{"compound": "monoclinic HfO2", "space_group": "P21/c", "system": "Sc on Hf's site next to interstitial Cu, net spin 1 μB at charge +1 and 0 μB at charge 0", "method": "DD-r²SCAN", "remark": "such barriers missed their lab check, and real ones can be far lower", "classical electron capture barrier at charge +1 from the configuration coordinate diagram [eV]": 1.20, "non-radiative electron-capture barrier by Marcus theory, starting from charge state +1 [eV]": 0.38}
{"compound": "anatase O2Ti", "space_group": "I41/amd", "system": "substitutional Sc impurity at the Ti site (Sc_Ti), M_tot = 1 μ_B at q = 0, M_tot = 0 μ_B at q = -1", "method": "r²SCAN", "remark": "the same atoms are lower as another defect; the host also self-traps holes; from an extrapolated curve; such barriers missed their lab check, and real ones can be far lower", "ΔEb for hole capture, q = -1 (classical, from potential energy curves along the configuration coordinate) [eV]": 0.16, "non-radiative hole-capture barrier by Marcus theory, starting from charge state -1 [eV]": 0.19}
{"compound": "β-Ga2O3", "space_group": "C2/m", "system": "F–vacancy complex (F_O–V_Ga), CN(Ga site) = 4 O at 1.84 Å on average, CN(O site) = 3 Ga at 1.91 Å on average, total moment 3 μ_B in the +1 charge state and 2 μ_B in the 0 charge state, using the metastable structure of the 0 charge state", "method": "HISS", "remark": "the spin is unsure; the host also self-traps holes; such barriers missed their lab check, and real ones can be far lower", "ΔEb for hole capture, q = 0 (classical, from potential energy curves along the configuration coordinate) [eV]": 0.02, "non-radiative hole-capture barrier by Marcus theory, starting from charge state 0 [eV]": 0.01}
{"compound": "wurtzite AlN", "space_group": "P63mc", "system": "Na on Al's site, net spin 1 μB at charge -1 and 0 μB at charge -2", "method": "r²SCAN", "remark": "from an extrapolated curve; such barriers missed their lab check, and real ones can be far lower", "ΔEb for hole capture, q = -2 (classical, from potential energy curves along the configuration coordinate) [eV]": 0.92}